RuRh [#12], (0 0 1)-oriented surface, 9.2 Å thick film / PBE / density of states within about 0.2 eV of the Fermi level 1.582 states/eV per atom
In₃Ga₃PAs₅ [#146] / PBE / calculated gap between filled and empty levels 0.000 eV
awaruite (Ni₃Fe) / PET-OMat-S (machine-learned potential) / bulk modulus 161 GPa
Zn₄SeS₃ [#215] / LDA / static dielectric constant 9
K₅NaSb₂O₈ [#3] / PBEsol / lattice constant a 5.651 Å / lattice constant b 7.426 Å / lattice constant c 6.303 Å / β of the conventional cell 105.3 °
barium titanate [#38], neutral missing Ti atom (VTi), +2.4% biaxial (001) strain, 30-atom supercell, elemental reference states / LDA / formation energy 15.0 eV
Cu3Au-type PtCu₃ / PBEsol / density of states within about 0.4 eV of the Fermi level 0.400 states/eV per atom
ε-Cu₃Sn [#59], (1 0 0)-oriented surface, 8.5 Å thick film / PBEsol / surface energy 1.1 J/m²